First-principles data

formula, theory, remark, ΔE_rxn (electronic) [eV], "reaction free energy ΔG(T = 200 °C, pi = 1 bar for each gas) [eV]", "reaction free energy ΔG(T = 300 °C, pi = 1 bar for each gas) [eV]", "reaction free energy ΔG(T = 400 °C, pi = 1 bar for each gas) [eV]"
W(CH3)6 (g) + 3 CH3CH(CH3)OH (g) = W (s) + 3 CH3C(CH3)O (g) + 6 CH4 (g), optB88-vdW//rev-vdW-DF2, "this method missed its lab check, putting depositions too far uphill", -4.93, -8.60, -9.29, -9.97
the reaction Ir(CH2CHCHCH2)Cp(g) + 1/2 CH3CH(CH3)OH(g) → Ir(s) + CpH(g) + CH2CHCHCH2(g) + 1/2 CH3C(CH3)O(g), rev-vdW-DF2, "this method missed its lab check, putting depositions too far uphill", -0.27, -1.29, -1.49, -1.68